formula, system, theory, remark, result
a Si dangling bond (backed by three O) near the interface of SiO2 on Si0.75Ge0.25(001) strained to Si, "3.6 Å into the amorphous SiO2 from interface 2, total charge 0, reaction: Si-H → bare Si + H on a nearby anion", RPBE + transition-state theory with a kT/h prefactor, one path at one site in one model; the same calculation in HSE06 missed its lab check, log10 of the zero-point-corrected forward rate per second (at 125 °C) -30.0; log10 of the zero-point-corrected forward rate per second (at 400 °C) -12.2; log10 of the zero-point-corrected reverse rate per second (at 125 °C) -0.2; log10 of the zero-point-corrected reverse rate per second (at 400 °C) 5.4
silicon dangling bond with three oxygen back bonds near the interface between SiO2 and the polar surfaces of 4H-SiC, "4.6 Å into the amorphous SiO2 from interface 1, the Si face, (0001), of 4H-SiC against SiO2, total charge 0, reaction: Si• + H2 → Si-H + H", r2SCAN + transition-state theory with a kT/h prefactor, one path at one site in one model; the same calculation in HSE06 missed its lab check, log10 of the zero-point-corrected forward rate per second (at 125 °C) 8.6; log10 of the zero-point-corrected forward rate per second (at 400 °C) 10.6
"near-interfacial regular Si-O bond in model 2 of the amorphous SiO2/InGaZnO4 stack, both layers being amorphous", "2.1 Å into the amorphous SiO2 from interface 1, total charge 0, reaction: Si-O + NH3 → Si-NH2 + H-O", HISS + transition-state theory with a kT/h prefactor, one path at one site in one model; may include a change elsewhere in the stack; not checked against measurements, log10 of the zero-point-corrected forward rate per second (at 125 °C) -11.0; log10 of the zero-point-corrected forward rate per second (at 400 °C) -1.0; log10 of the zero-point-corrected reverse rate per second (at 125 °C) -2.8; log10 of the zero-point-corrected reverse rate per second (at 400 °C) 3.9
host O atom near the interface of a-HfO2 on a-InGaZn4O7, "0.1 Å into the amorphous InGaZn4O7 from interface 2, total charge +1, reaction: O-H → H on another O, sought towards the channel's middle", HSE06 + transition-state theory with a kT/h prefactor, one path at one site in one model; not checked against measurements, log10 of the zero-point-corrected forward rate per second (at 125 °C) 8.1; log10 of the zero-point-corrected forward rate per second (at 400 °C) 10.3; log10 of the zero-point-corrected reverse rate per second (at 125 °C) 7.7; log10 of the zero-point-corrected reverse rate per second (at 400 °C) 10.0
a regular Ga-O bond near the interface of amorphous HfO2 on amorphous InGa3Zn2O8, "2.2 Å into the amorphous InGa3Zn2O8 from interface 1, total charge 0, reaction: Ga-O + NH3 → Ga-NH2 + H-O", r2SCAN+rVV10 + transition-state theory with a kT/h prefactor, "one path at one site in one model; more than one step, with one saddle converged; not checked against measurements", log10 of the zero-point-corrected forward rate per second (at 125 °C) 0.3; log10 of the zero-point-corrected forward rate per second (at 400 °C) 5.7
regular Si-O bond near the interface of SiO2 on the polar faces of Al0.25Ga0.75N, "1.6 Å into the amorphous SiO2 from interface 1, the metal face, (0001), of Al0.25Ga0.75N against SiO2, total charge 0, reaction: Si-O + H2 → Si-H + H-O", r2SCAN + transition-state theory with a kT/h prefactor, one path at one site in one model; may include a change elsewhere in the stack; not checked against measurements, log10 of the zero-point-corrected forward rate per second (at 125 °C) -3.7; log10 of the zero-point-corrected forward rate per second (at 400 °C) 3.3; log10 of the zero-point-corrected reverse rate per second (at 125 °C) -5.5; log10 of the zero-point-corrected reverse rate per second (at 400 °C) 2.3
missing O atom near the interface of an Al2O3 film on GaN(0001), "4.8 Å into the amorphous Al2O3 from interface 1, the Ga face, (0001), of GaN against Al2O3, total charge 0, reaction: the O vacancy + H2 → 2 H on its cations", RPBE + transition-state theory with a kT/h prefactor, one path at one site in one model; not checked against measurements, log10 of the zero-point-corrected forward rate per second (at 125 °C) -0.1; log10 of the zero-point-corrected forward rate per second (at 400 °C) 5.5; log10 of the zero-point-corrected reverse rate per second (at 125 °C) -10.6; log10 of the zero-point-corrected reverse rate per second (at 400 °C) -0.8
Si_3≡Si• defect near the interface of the HfO2/SiO2/Si(001) stack, "0.6 Å into the Si from interface 4, the lower (001) face of Si against SiO2, total charge 0, reaction: Si• + H2 → Si-H + H", LC-ωPBE + transition-state theory with a kT/h prefactor, "one path at one site in one model; the released atom ends up bonded, not free; an end point may not be fully relaxed; more than one step, with one saddle converged; the same calculation in HSE06 missed its lab check", log10 of the zero-point-corrected forward rate per second (at 125 °C) 1.4; log10 of the zero-point-corrected forward rate per second (at 400 °C) 6.4
Si dangling bond with two N and one O back bonds near the Si(001)/Si2N2O interface, "3.5 Å into the amorphous Si2N2O from interface 1, total charge 0, reaction: Si• + HF → Si-F + H", r2SCAN+rVV10 + transition-state theory with a kT/h prefactor, "one path at one site in one model; the released atom ends up bonded, not free; an end point may not be fully relaxed; not checked against measurements", log10 of the zero-point-corrected forward rate per second (at 125 °C) 3.5; log10 of the zero-point-corrected forward rate per second (at 400 °C) 7.6; log10 of the zero-point-corrected reverse rate per second (at 125 °C) -5.9; log10 of the zero-point-corrected reverse rate per second (at 400 °C) 2.0
"threefold-coordinated Si atom with one dangling bond and three N neighbours, near the interface between Si3N4 and the polar faces of GaN", "5.1 Å into the amorphous Si3N4 from interface 2, the N face, (000-1), of GaN against Si3N4, total charge 0, reaction: among the atoms of Si-H + NH3, a step that breaks Si-H, Si-H and N-H and forms Si-H, Si-H and H-N", HSE06 + transition-state theory with a kT/h prefactor, one path at one site in one model; a more direct path may be much lower; not checked against measurements, log10 of the zero-point-corrected forward rate per second (at 125 °C) -9.6; log10 of the zero-point-corrected forward rate per second (at 400 °C) -0.2; log10 of the zero-point-corrected reverse rate per second (at 125 °C) -9.6; log10 of the zero-point-corrected reverse rate per second (at 400 °C) -0.2
a Si dangling bond (backed by three Si) near the interface of SiO2 on Si(001) (model 3), "0.8 Å into the Si from interface 2, total charge +1, reaction: Si-H + H on an anion → bare Si + H2", HSE06 + transition-state theory with a kT/h prefactor, one path at one site in one model; the H2 is bound to the site; the reactants have a lower arrangement; this method missed its lab check, log10 of the zero-point-corrected forward rate per second (at 125 °C) 10.7; log10 of the zero-point-corrected forward rate per second (at 400 °C) 11.9
Ge dangling bond back-bonded to three Ge atoms near the GeO2/Ge(001) interface, "0.9 Å into the Ge from interface 1, total charge 0, reaction: Ge-H + H2O → Ge-OH + H2", RPBE + transition-state theory with a kT/h prefactor, one path at one site in one model; not checked against measurements, log10 of the zero-point-corrected forward rate per second (at 125 °C) -7.4; log10 of the zero-point-corrected forward rate per second (at 400 °C) 1.2
regular Hf-O bond near the interface of monoclinic HfO2(001) on amorphous SiO2, "0.3 Å into the monoclinic HfO2 from interface 1, total charge 0, reaction: Hf-O + NH3 → Hf-NH2 + H-O", RPBE + transition-state theory with a kT/h prefactor, one path at one site in one model; not checked against measurements, log10 of the zero-point-corrected forward rate per second (at 125 °C) -12.2; log10 of the zero-point-corrected forward rate per second (at 400 °C) -1.7; log10 of the zero-point-corrected reverse rate per second (at 125 °C) 4.5; log10 of the zero-point-corrected reverse rate per second (at 400 °C) 8.2
regular O atom near the interface of amorphous SiO2 on β-Ga2O3(-201), "3.1 Å into the amorphous SiO2 from interface 2, total charge +1, reaction: O-H → H on another O, sought towards the channel's middle", r2SCAN + transition-state theory with a kT/h prefactor, one path at one site in one model; not checked against measurements, log10 of the zero-point-corrected forward rate per second (at 125 °C) 10.4; log10 of the zero-point-corrected forward rate per second (at 400 °C) 11.7; log10 of the zero-point-corrected reverse rate per second (at 125 °C) 2.1; log10 of the zero-point-corrected reverse rate per second (at 400 °C) 6.7
Si_2O≡Si dangling bond near the Si(001)/Al2O3 interface, "0.6 Å into the Si from interface 1, the upper (001) face of Si against Al2O3, total charge 0, reaction: Si• + HF → Si-F + H", r2SCAN+rVV10 + transition-state theory with a kT/h prefactor, "one path at one site in one model; a route with other bond changes is lower; the released atom ends up bonded, not free; not checked against measurements", log10 of the zero-point-corrected forward rate per second (at 125 °C) -3.9; log10 of the zero-point-corrected forward rate per second (at 400 °C) 3.2; log10 of the zero-point-corrected reverse rate per second (at 125 °C) -8.0; log10 of the zero-point-corrected reverse rate per second (at 400 °C) 0.8
HfO2/Si(001) interface with a nearby oxygen vacancy, "1.1 Å into the amorphous HfO2 from interface 1, the upper (001) face of Si against HfO2, total charge +1, reaction: H in the O vacancy → the vacancy + H on a nearby anion", HISS + transition-state theory with a kT/h prefactor, one path at one site in one model; not checked against measurements, log10 of the zero-point-corrected forward rate per second (at 125 °C) -8.1; log10 of the zero-point-corrected forward rate per second (at 400 °C) 0.7